Within r2SCAN+rVV10, a C atom (bonded to H, 2 C and Co; one of 5 alike) of intact adsorbed CoCp(CO)2 on surface-fluorinated (-111)-oriented monoclinic HfO2 (fluorine areal density 18.3 nm⁻²) (surface coverage 0.76 nm⁻²) (remark: the surface is metastable, as it has a lower form; a bond of the surface opens) is found to have a C–H bond length of 1.08 Å, a minimum bond distance r_min(C–C) of 1.43 Å, a maximum C–C bond length of 1.44 Å, a C–Co bond length of 2.04 Å and a z coordinate relative to the highest non-hydrogen atom of the slab without adsorbate of 2.3 Å. A C atom (bonded to 3 H and N; one of 2 alike) of intact adsorbed HNMe2 on clean c-TaN(100) with a distorted structure (surface coverage 0.65 nm⁻²) was studied in r2SCAN+rVV10 (remark: the thin slab distorts; the surface is metastable, as it has a lower form), where its C–H bond length equals 1.09 Å, its C–N bond length equals 1.47 Å and its z coordinate relative to the highest non-hydrogen atom of the slab without adsorbate equals 2.3 Å. Within r2SCAN+rVV10, a C atom (bonded to H, N and C; one of 2 alike) of intact adsorbed pyridine on fluorinated wurtzite ZnO(10-10), with 11.9 F per nm² (coverage 0.75 per nm²) (remark: the surface is metastable, as it has a lower form; a bond of the surface opens) is found to have a C–H bond length of 1.08 Å, a C–N bond length of 1.34 Å, a d_C-C of 1.38 Å and a z coordinate relative to the highest non-hydrogen atom of the slab without adsorbate of 1.5 Å.